Task: estimate the MACE-MPA-0 (machine-learned potential) result for Dy3Li3Si2Ge (P-62m, hexagonal).
Answer: lowest optical phonon at the zone centre (negative if imaginary) 70.24 cm⁻¹

Task: estimate the GAM result for Lu4FeMg3 (P4/mmm) (on the lattice of Lu4FeZn3).
Answer: calculated band gap 0.00 eV

Task: estimate the PET-OMat-S+D3(BJ) (machine-learned potential) result for MgCu2TiTe4 (I-42m, tetragonal).
Answer: bulk modulus 53 GPa

Task: estimate the PET-OMat-S (machine-learned potential) result for Al4PAsSb2 (I-42m, tetragonal).
Answer: volume 25.9 Å³/atom

Task: estimate the PET-OMat-S (machine-learned potential) result for Fe3Ni5 (P4/mmm, tetragonal) (remark: without LO-TO splitting).
Answer: highest zone-center phonon frequency 286 cm-1

Task: estimate the DFT (r2SCAN) result for LaNiCuSi2 (P4/nmm, tetragonal) ((001) plane strained biaxially by +1.5%, remaining dimensions unchanged).
Answer: density of states within about 0.2 eV of the Fermi level 0.382 states/eV per atom, energy relative to the unstrained cell 5.993 meV/atom and mean in-plane stress, positive in tension 3.820 GPa

Q: What does EAM (force field) give for WFeNi6 (P4/mmm, tetragonal) (under an applied pressure of 2.5 GPa)?
A: The volume is 11.2 Å³/atom.

Task: estimate the DFT-PBEsol result for CdSbSe2Cl (C2/m, monoclinic) (same cell size and shape as CdSbS2Cl).
Answer: shear modulus (Hill average) 21.48 GPa, Young's modulus (Hill average) 57.82 GPa, Poisson's ratio (Hill average) 0.346, longitudinal speed of sound in a polycrystal 3.844 km/s and transverse speed of sound in a polycrystal 1.867 km/s

Q: What does DFT (r2SCAN) give for TiNi2Ga (P4/mmm, tetragonal) (-0.8% (001) biaxial strain)?
A: The lattice constant a is 2.998 Å, the lattice constant c is 5.628 Å, the density is 7.716 g/cm³, the mean distance to the nearest neighbour is 2.537 Å, the shortest distance from Ni to its first shell of neighbours is 2.531 Å and the longest distance from Ni to its first shell of neighbours is 2.998 Å.

Task: estimate the DFT (r2SCAN) result for GdCuO3 (R-3c, rhombohedral).
Answer: density of states within about 0.2 eV of the Fermi level 0.232 states/eV per atom, spin polarisation near the Fermi level -2.31 % and largest spin moment on one atom 6.758 μB

Q: What does DFT (LDA) give for Fe2Au3Ge (P63/mmc, hexagonal) (remark: doubtful: it includes the strain energy of another functional's geometry)?
A: The formation energy is 0.54 eV/atom.

Q: What does hybrid DFT (HSE06) give for Mg2PbCl6 (P-31m, trigonal) (-1.5% (0001) biaxial strain)?
A: The lattice constant a is 6.399 Å, the lattice constant c is 6.367 Å, the density is 3.446 g/cm³, the mean distance to the nearest neighbour is 2.538 Å, the shortest distance from Mg to its first shell of neighbours is 2.491 Å and the longest distance from Mg to its first shell of neighbours is 2.491 Å.

Task: estimate the hybrid DFT (HSE06) result for Ba2ZnAl (Imm2, orthorhombic) (-0.75% (100) biaxial strain) (remark: doubtful: the k-mesh, or the interpolation on it, may be too coarse).
Answer: density of states within about 0.2 eV of the Fermi level 0.507 states/eV per atom, mean Fermi velocity 4.403 10⁵ m/s and energy relative to the unstrained cell 0.752 meV/atom

Task: estimate the HSE06+D3(BJ) result for Ti4GeSe10 (P-3m1, trigonal).
Answer: calculated band gap 0.00 eV

Q: What does DFT-PBEsol give for La3Au2Si4 (C2/m, monoclinic)?
A: The formation energy is -0.88 eV/atom.

Q: What does hybrid DFT (HSE06) give for Ti8NiCu3 (P4/mmm)?
A: The calculated band gap is 0.00 eV.